| Formula | Space group | System | Method | Result |
|---|---|---|---|---|
| PdSnSe4 | C2/m | sheet, 4 layers | rVV10 | ionization energy 5.5 eV |
| ErCrO3 | Pnma | (100) surface, 5.5 Å film | PBEsol+DMFT | largest lasting moment of a d shell in the paramagnet 2.815 μB; largest instantaneous moment of a d shell 2.978 μB |